Calculated properties

r2SCAN+rVV10 run on orthorhombic MgTi₄N₅ [#71] finished: magnetic moment per atom = 0.00 μB per atom
r²SCAN run on NdTh2Pd2Si4 [C2/m] (remark: 4f moments left out) finished: magnetic moment per atom = 0.00 μB per atom
r²SCAN run on RuPt15B16 [Cm] finished: magnetic moment per atom = 0.00 μB per atom
r2SCAN+U run on monoclinic SrV₃O₈ [#12] (remark: the magnetic order is undecided) finished: magnetic moment per atom = 0.08 μB per atom
r²SCAN run on cubic TlPaO₃ [#221] finished: magnetic moment per atom = 0.00 μB per atom
r2SCAN+rVV10 run on tetragonal RbSnTe₂ [#140] finished: magnetic moment per atom = 0.00 μB per atom
HSE06+D3 run on tetragonal ordered CuIn₀.₅Al₀.₅Te₂ [#82] finished: magnetic moment per atom = 0.00 μB per atom
r2SCAN+U+rVV10 run on SnVO4 [Cmmm] finished: magnetic moment per atom = 0.17 μB per atom
r²SCAN run on tetragonal Pd₅HgAs [#123] finished: magnetic moment per atom = 0.00 μB per atom
HSE06+D3 run on CuBeGaSe3 [C2221] finished: magnetic moment per atom = 0.00 μB per atom
r²SCAN run on rhombohedral Ba₆ZnHf(BO₃)₆ [#148] finished: magnetic moment per atom = 0.00 μB per atom
HSE run on tetragonal SmCuAsO [#129] (remark: 4f moments left out) finished: magnetic moment per atom = 0.00 μB per atom